DFT results

| Formula | Space group | Case | lab value | Functional | Remark | Result |
|---|---|---|---|---|---|---|
| α-Sn | Fd-3m | (001) surface, 6.5 Å film, hydrogen-capped | - | PBE+D3(BJ) | - | CBM depth below vacuum 3.54 eV |
| ordered WS1.5Te0.5 | Pmn21 | Br on the Te site (Br_Te), on 1 of 4 sublattice sites | - | rev-vdW-DF2 | - | substitution energy 0.29 eV |
| Th3B2C3 | P2/m | (110) surface, 7.8 Å film | - | DFT-PBEsol | - | electron work function 2.81 eV |
| ordered In0.2Ga0.4Al0.4Sb0.2As0.8 | Cm | - | - | SevenNet-l3i5 (machine-learned potential) | - | V/N 26.2 Å³ per atom |
| NbTiCN | I-4m2 | - | - | DFT-PBEsol | - | density 6.764 g cm⁻³; nearest-neighbor distance averaged over all atoms 2.139 Å; lattice parameter a 4.337 Å; unit-cell edge length c 8.709 Å; avg. distance from N to its 6 NNs 2.188 Å; avg. distance from C to its 6 NNs 2.156 Å |
| SbSI | Pnma | - | SbSI (phase not stated): formation enthalpy -25.4 kcal/mol (vapour pressure measurement) | PBE+D3(BJ) | - | ΔHf -0.56 eV atom⁻¹ |
| PtCu5 | P-3m1 | (10-10) surface, 6.8-Å-thick slab | - | DFT-PBEsol | - | average DOS within approximately ±0.2 eV of the Fermi level 0.415 states/eV per atom |
| CuAlTe2 | I-42d | (1 1 0) surface, 4.3-Å-thick slab | - | DFT-PBE | - | specific surface energy 0.27 J m⁻² |
| ordered Cd0.5Hg0.5Br2 | C2/m | 2D form, N = 2 layers | - | HSE06@PBE | - | calculated smallest valence-to-conduction band gap at the same k-point 3.124 eV |
| antifluorite Li2Te | - | (1 1 1) surface, 7.4-Å-thick slab | - | DFT (LDA) | - | CBM depth below vacuum 1.81 eV |
| BaNiSe2 | R-3m | Sb on the Se site (Sb_Se), on 1 of 16 sublattice sites | - | DFT-PBE | doubtful: the moment doesn't fit the electron count, so bands are partly filled on this k-mesh | total magnetic moment per cell 3.465 μB; largest atomic spin magnetic moment 1.141 μB |
| Sn3Ge7 | Cm | - | - | GFN1-xTB (tight binding) | - | G_VRH 26.07 GPa; VRH-averaged elastic modulus E 69.07 GPa |
| SnMoS2Se2 | Pm | 2D form, N = 2 layers | - | DFT-PBEsol | - | electron work function 5.64 eV |
| RuPtGeSi | P21 | (0 0 1) surface, 4.9-Å-thick slab | - | DFT-PBE | - | specific surface energy 1.04 J m⁻² |
| γ-TiCu | - | (0 0 1) surface, 5.8-Å-thick slab | - | DFT (LDA) | - | average DOS within approximately ±0.2 eV of the Fermi level 2.193 states/eV per atom |
| Sc2TiSiO7 | Cm | (0 1 0) surface, 4.3-Å-thick slab | - | DFT-PBEsol | - | CBM depth below vacuum 2.13 eV |